First-principles data

With PBEsol, we obtain for GaAlN2 (P3m1) (+0.75% biaxial strain in the (0001) plane) a calculated VBM–CBM gap of 2.6 eV.

Calculations on FePtNi2 (Pmmm) (+2.4% biaxial strain in the (001) plane) with EAM (force field) yield an energy relative to the unstrained structure of 12.40 meV per atom and an average of the two in-plane principal stresses (tension taken as positive) of 6.983 GPa.